First-principles data

one-shot HSE06 on r²SCAN+rVV10 orbitals and geometries gives a free-standing (112) film of 8 cation layers cut from tetragonal (P42/nmc) ZrO2 (indexed on a 3.6 × 3.6 × 5.2 Å cell, with 4 H2O taken up on each face per 37 Å² cell) (remark: this method missed its lab check; it may have no barrier to the lower form; sensitive to the arrangement of H; only metastable; the k-mesh can miss a band edge) an ionization energy from the bulk VBM averaged over both surfaces of 7.08 eV.
one-shot HSE06 on r²SCAN+rVV10 orbitals and geometries gives a free-standing (001) slab of polar orthorhombic (Pca21) HfO2 with 6 cation layers (polar axis: c, cell area: 26 Å², HF uptake: 1 per face per cell, face labels: as-cut polarization) (remark: not checked against measurements; the film left that phase as it relaxed, and what it became depends on the search; sensitive to the arrangement of H; the k-mesh can miss a band edge) an ionization energy I at the face with positive polarization charge of 8.12 eV, an E_vac − E_VBM at the negative polar surface of 7.04 eV, an electron affinity of the positive polar surface of 2.58 eV, a depth of the conduction band minimum below the vacuum level of the negative polar face of 1.49 eV and a calculated energy band gap (counting any surface states) of 5.55 eV.
r²SCAN+rVV10 gives a free-standing Hf0.5Zr0.5O2 slab (parent phase: antipolar orthorhombic Pbca, orientation: (100), cation layers: 6) (indices for lattice parameters 10.0, 5.2 and 5.1 Å, cation planes alternately Hf and Zr, ε_biaxial = -1.5%, pristine surfaces) (remark: the same calculation in HSE06 missed its lab check; the k-mesh can miss a band edge) an ionization energy from the bulk VBM at the surface with the higher vacuum level of 8.03 eV and an E_vac − E_VBM(bulk) on the side with the lower vacuum level of 7.71 eV.
r²SCAN+rVV10 gives a free-standing (100) nanosheet of β-Ga2O3 (C2/m) containing 6 layers of cations (2×1 slab with HCl adsorbed on both sides, 2 per 35 Å² on each, indexed to a 12.2 × 3.0 × 5.8 Å cell) (remark: the same calculation in HSE06 missed its lab check; sensitive to the arrangement of H; the k-mesh can miss a band edge) an ionization energy from the bulk VBM averaged over both surfaces of 7.91 eV.
one-shot HSE06 on r²SCAN+rVV10 orbitals and geometries predicts that a free-standing (001) film of 10 cation layers cut from rutile (P42/mnm) TiO2 (2×2 cell, with 2 × (O replaced by 2 F) on each face per 84 Å² cell) (remark: this method missed its lab check; the k-mesh can miss a band edge) has an ionization energy from the bulk VBM averaged over both surfaces of 8.27 eV.
one-shot HSE06 on r²SCAN+rVV10 orbitals and geometries predicts that a free-standing (0001) film of 12 cation layers cut from layered hexagonal (P63/mmc) AlN (indexed on a 3.3 × 3.3 × 4.1 Å cell, bare) (remark: not checked against measurements; the k-mesh can miss a band edge) has an ionisation potential averaged over the two faces of 5.77 eV, an electron affinity χ (two-surface average) of 1.42 eV and a calculated energy band gap (counting any surface states) of 4.36 eV.